When the (110) surface of HgIn2SnSe2S4 (space group I41/amd) is calculated with r²SCAN+rVV10, the surface energy is 0.44 J/m^2.
When Mg2PtIn (space group P63/mmc, No. 194) is calculated with DFT (r2SCAN), the formation energy per atom is -0.61 eV per atom.
We ran DFT (r2SCAN) on a (110)-oriented Nb3Ni6Al2 surface (space group Im-3m, No. 229) (spin polarisation off) and found that its surface energy is 2.44 J/m^2.
When La3Ni2Si2 (space group Immm) is calculated with DFT (r2SCAN), the bulk modulus B is 69 GPa.
We ran DFT (r2SCAN) on a (20-21)-oriented LaNi2Al3 surface (space group P6/mmm, No. 191) (spin polarisation off) and found that its surface energy is 1.50 J/m^2.
When Ag2Pt3HfSe6 (space group P-3m1) is calculated with r²SCAN+rVV10, the modulus of rigidity is 24 GPa and the E is 64 GPa.
When BeSiB2N4 (space group Pmn21, No. 31) is calculated with G0W0@r²SCAN, the calculated lowest direct energy gap at the G0W0 level including spin–orbit interaction is 7.41 eV and the lowest direct bandgap relative to the fundamental bandgap (one-shot GW with spin-orbit interaction) is 0.49 eV.
We ran r²SCAN+rVV10 on Ac5Ge3 (space group P63/mcm, No. 193) and found that its calculated density is 8.20 g cm⁻³, its energy above the lowest-energy combination of other phases is 61 meV per atom, its crystal binding energy relative to isolated atoms is 4.63 eV per atom and its N(EF) is 0.71 per eV per atom.